Formula  Space group  Method  Modulus of elasticity in shear [GPa]  E [GPa]
Cd5Se4S  P3m1, no. 156  r2SCAN+rVV10  14  39
Ti4MnBi2  I4/mcm  DFT (r2SCAN)  54  133
Ru3MnCu3CaO12  R-3, no. 148  DFT (r2SCAN)  104  272
HfTi6Mn2  C2/m  DFT (r2SCAN)  62  161
NaAg5In7  Imm2  DFT (r2SCAN)  20  54
Ir4Ca3Si4  I-43m, no. 217  DFT (r2SCAN)  60  157
HgPd5P  P4/mmm, no. 123  DFT (r2SCAN)  49  134
Ir2Ti2Ca  I4/mmm, no. 139  r2SCAN+rVV10  34  95
Hf8Mg15AgO32  Cm, no. 8  DFT (r2SCAN)  53  141
NaYSe2  R-3m  DFT (r2SCAN)  28  69
La2OBr2  P-3m1, no. 164  r2SCAN+rVV10  18  47
ZnMgO2  P3m1, no. 156  r2SCAN+rVV10  45  122